Computed values

MgAl$_2$S$_4$/HfNCl vdW heterojunction by HSE06 with r2SCAN's spin-orbit shift → calculated band gap of HfNCl 3.37 eV, calculated band gap of MgAl$_2$S$_4$ 3.02 eV
BiTeI/WSeS vdW heterojunction by HSE06 with r2SCAN's spin-orbit shift → calculated band gap of WSeS 1.90 eV, calculated band gap of BiTeI 1.17 eV
HfSSe/MoTe$_2$ vdW heterojunction by HSE06 with r2SCAN's spin-orbit shift → calculated band gap of MoTe$_2$ 1.37 eV, calculated band gap of HfSSe 1.41 eV
MoSeS/MoSSe vdW heterojunction by HSE06 with r2SCAN's spin-orbit shift → calculated band gap of MoSSe 1.94 eV, calculated band gap of MoSeS 1.94 eV
WSeS/MoS$_2$ vdW heterojunction by HSE06 with r2SCAN's spin-orbit shift → calculated band gap of MoS$_2$ 2.07 eV, calculated band gap of WSeS 1.90 eV
Mo$_x$W$_{1-x}$Te$_2$ (x = 0.25)/WSTe vdW heterojunction by HSE06 with r2SCAN's spin-orbit shift → calculated band gap of WSTe 1.65 eV, calculated band gap of Mo$_{0.25}$W$_{0.75}$Te$_2$ 1.22 eV
ZrSe$_2$/ZrS$_2$ vdW heterojunction by HSE06 with r2SCAN's spin-orbit shift → calculated band gap of ZrS$_2$ 1.98 eV, calculated band gap of ZrSe$_2$ 1.08 eV
PdSe2 on HfSe2 by HSE06 with r2SCAN's spin-orbit shift → calculated band gap of HfSe$_2$ 1.13 eV, calculated band gap of PdSe$_2$ 2.25 eV